DFT results

* perovskite-phase SrTiO3 with Ba occupying 3 of the Sr sites in 4 formula units, lowest arrangement found, (001) film at -3% biaxial strain, space group P4mm, pseudocubic axes a ≤ b: r2SCAN+rVV10 (remark: not checked against measurements; for one orientation of the dopants; the cell is polar, so this may be a frozen ferroelectric's response; omits the quantum motion that keeps real SrTiO3 non-polar; includes local shifts around the defects) ionic polarisation using formal charges 31.4 μC/cm2
* Si0.5Ge0.5(100) with Si–OH and Ge–H on every dimer, alternating between the two sides of the row, etch step (*Ge)(*GeH)(*Si)Si(OH) + HF(g) → (*Ge)(*Si)SiF(OH) + *GeH2 (HF breaking the Si-Ge dimer bond), silicon atom with starting bonds of 1.66 Å to oxygen, 2.36 Å to silicon and 2.40 and 2.46 Å to germanium, losing the 2.46 Å bond, 1.22 nm² simulation cell: HSE06-D3(BJ)//r2SCAN+rVV10 with a ωB97M-V cluster correction (remark: not checked against measurements; one random arrangement of the alloy) E_ads of the reactant (negative if bound) -0.58 eV, E(product) − E(separated reactants) -1.54 eV
* gaseous NbCl5(CO), name: carbonylpentachloroniobium: binary-encounter-Bethe (BEB) theory on Hartree-Fock orbitals with an ωB97M-V threshold (remark: not checked against measurements; Hartree-Fock's electronic state may differ from DFT's) peak value of the total electron ionisation cross-section Q_ion 20.5 Å², E(σ_max) for electron-impact ionization 76 eV
* hexagonal NiMg2, r2SCAN-relaxed structure: r²SCAN ρ₀λ product along a (constant mean free path approximation) 17.1 ×10⁻¹⁶ Ω m², ρ₀λ product along c (constant mean free path approximation) 11.8 ×10⁻¹⁶ Ω m², ρ_0λ from the directionally averaged conductivity in the constant-mean-free-path approximation 14.9 ×10⁻¹⁶ Ω m²
* c-elemental silicon, substitutional Rh impurity (Rh_Si), charge 0, spin 1/2, about C3v symmetry, nucleus: Si with 1 Rh at 2.34 Å and 3 Si at 2.34 Å, with the most spin: r2SCAN on HSE06 geometries (remark: sensitive to the k-mesh) integrated spin magnetization in the atom's Voronoi volume 0.228 electrons
* gas-phase reaction Ge(NMe2)2(OiPr)2 → Ge(NMe2)(OiPr)2 + NMe2: PBE0-D3(BJ) (remark: not checked against measurements) bond strength as the dissociation enthalpy at T = 298 K 295.1 kJ mol⁻¹, entropy of reaction at 298 K and 1 bar 211 J/(mol K)
* isolated Sb⁰–Os⁰ atom pair, lowest state found, impact parameter b = 0, vs. E_cm: scalar-relativistic ωB97M-V (remark: not checked against measurements; lacks spin-orbit coupling, which matters here) minimum interatomic separation R_min in a collision at 1 eV 1.962 angstrom, minimum interatomic separation R_min in a collision at 3 eV 1.885 angstrom, minimum interatomic separation R_min in a collision at 10 eV 1.732 angstrom, minimum interatomic separation R_min in a collision at 30 eV 1.531 angstrom, minimum interatomic separation R_min in a collision at 100 eV 1.257 angstrom, minimum interatomic separation R_min in a collision at 300 eV 1.003 angstrom
* N on O's site in amorphous In-Ga-Zn oxide (In:Ga:Zn = 5:1:6), at an O site originally bonded to Ga at 1.84 Å, In at 2.06 Å, In at 2.16 Å: DD-PBE0 (remark: a learned potential made the glass; not checked against measurements, and a related check on crystals missed; a single hole may be bound too weakly; one site in one model) charge-state transition level (+/0) under the CBM 1.45 eV, charge-state transition level (0/−) under the CBM 1.01 eV, charge-state transition level (+/0) referenced to the VBM 1.52 eV, charge-state transition level (0/−) referenced to the VBM 1.96 eV
* intermediate in the gas-phase ligand-exchange reaction TaF5 + Al(CH3)3 → Ta(CH3)F4 + Al(CH3)2F, spin singlet, original and newly formed bonds coexisting: ωB97X-D3(BJ) interatomic distance R(Ta-F) for the bond cleaved during the reaction 2.07 angstrom, Ta-F Mayer bond order (bond broken by the reaction) 0.49, interatomic distance R(Al-C) for the bond cleaved during the reaction 2.16 angstrom, Al-C Mayer bond order (bond broken by the reaction) 0.49, Ta–C distance (bond formed in the reaction) 2.33 angstrom, Mayer bond order (MBO) of the Ta–C bond created during the reaction 0.69
* gaseous Ru(EtCp)⁻, triplet, anion of: (ethylcyclopentadienyl)ruthenium: B2GP-PLYP-D3(BJ)//ωB97X-D3(BJ) (remark: the singlet is spin-contaminated, so the true gap is probably about twice this; a ground state's spin is unsure) triplet-to-singlet electronic energy change 0.25 eV
* amorphous Al2O3 with 7.2 OH/nm², bis(tert-butylimido)bis(dimethylamido)molybdenum adsorbed on a full inhibitor layer of (dimethylamino)trimethylsilane (bound by SiMe3(NMe2) + H* → SiC3H9* + C2H7N; 2.7 per nm²), 1.11 nm² supercell: transition-state theory on HSE06-D3(BJ)//r2SCAN+rVV10 (remark: not checked against measurements; crowded by its periodic images; one patch of a glass that a learned potential made; the slab has a lower form; with estimated vibrations) E_a(molecular desorption, 250 °C) in the Arrhenius rate law 0.89 eV, log10(k_des/s⁻¹) for molecular desorption at 150 °C 9.1, log10(k_des/s⁻¹) for molecular desorption at 250 °C 11.1, log10(k_des/s⁻¹) for molecular desorption at 350 °C 12.5
* amorphous InGaZnO_x (In/Ga/Zn molar ratio 2/3/1), In atom (bonded to 5 O; to 6 O without the defect; 2.53 Å from the defect) at an O vacancy (charge 0; the missing O was bonded to 2 In, 1 Ga and 1 Zn; nearest metals Ga at 1.6 Å, In at 1.7 Å, Zn at 2.1 Å, In at 2.5 Å and In at 3.5 Å): HSE06 on r2SCAN geometries (remark: such values missed their lab check, which had only other elements; a learned potential made the glass) ¹¹⁵In NMR quadrupolar coupling parameter C_Q -341 MHz
* fluorine incorporated in place of oxygen in a low-density amorphous InGaZnO4 network (mass density 5.24 g/cm³), relative to half a molecule each of F2 and O2, electron chemical potential at the CBM, O site with original nearest neighbours Ga at 1.81, 1.85 Å and Zn at 2.01 Å: DD-PBE0 (remark: a learned potential made the glass; not checked against measurements; one site in one model; may include the glass's own relaxation; the ion has left its site, so it's more like an interstitial near a neutral vacancy) E_form, charge state -1 0.41 eV
* gallium zinc oxide (amorphous, 2 Ga per 1 Zn), Ga atom (bonded to 6 O; to 5 O without the defect; 3.81 Å from the defect) at an O vacancy holding one H (charge +1; as H on metal; the missing O was bonded to 2 Ga and 1 Zn; nearest metals Ga at 1.8 Å, Zn at 2.0 Å, Ga at 2.5 Å, Zn at 3.1 Å and Ga at 3.3 Å): HSE06 on r2SCAN geometries (remark: such values missed their lab check; a learned potential made the glass) C_Q (e²qQ/h) of ⁷¹Ga 17.3 MHz
* bare amorphous HfO2, etch step SF4(g) → 2 F (each on 1 Hf) + SF2 (on 1 O) (SF4 breaking its S-F bond), 1.19 nm² cell: r2SCAN+rVV10 (remark: one patch of a glass that a learned potential made) ZPE correction to the reaction energy (separated reactants → product) 0.00 eV
* interstitial H near the interface of amorphous HfO2 on amorphous Al2O3, 0.8 Å into the amorphous Al2O3 from interface 2, bonded to 1 O at charge +1, bonded to 2 Hf at charge -1, Fermi level at the VBM of amorphous HfO2, against H2 molecules: HISS (remark: one site in one model; its depth differs with its charge; not checked against measurements) E_form(q = +1) -3.57 eV